DFT results

B3LYP gives a V_Na× center (site 2 of 2) in orthorhombic Na3Sr2CaSb2Bi (space group Amm2) (36-atom cell) a calculated energy separation between the highest filled and lowest empty states of 0.000 eV.
optPBE-vdW predicts that a Si_Ge center in tetragonal Ni9ScGe2 (space group P4/mmm) (1 in 8) (remark: doubtful: it includes the strain energy of another functional's geometry) has a substitutional energy of -0.52 eV.
HISS gives a (001) slab of VHfO4 (about 10 Å thick ({110} on the underlying tetragonal axes), with S for the outermost O) (remark: doubtful: this k-mesh is coarse for a metal) a workfunction of 7.34 eV.
HSE gives a V_Cd× center (site 4 of 4) in tetragonal Cd7Se5Te2 (space group I-4m2) (28-atom cell) a calculated largest eigenvalue gap in the neighborhood of the Fermi level of 1.517 eV and a calculated energy separation between the highest filled and lowest empty states of 1.517 eV.
HSE gives monoclinic FeNbScSi2 (space group C2/m) a calculated energy gap of 0.00 eV.
HSE predicts that the (100) surface of In5As2Sb3 (space group C2/m) (11.9 Å film) has a calculated energy gap of 0.00 eV. Experiment gives bulk InAs0.4Sb0.6 (alloy, F-43m) an optical gap of 0.1 eV (298 K, approximate composition of gap minimum; may be raised by Moss-Burstein shift, optical absorption).
HSE gives rhombohedral IrRuMo3W3 (space group R3) a N(E) within ~0.4 eV of EF of 0.779 states/eV per atom.
GGA-PBEsol predicts that As substituting for Se (site 4 of 5) in Ge7SSe5Te (space group Cm) (1 in 15) has a unit-cell parameter a of 6.797 Å, a lattice constant b of 3.904 Å, a length of lattice vector c of 23.22 Å, an average bond length at the dopant site (6 nearest neighbors) of 2.706 Å and an atomic volume change ΔΩ/Ω0 of -0.643 %.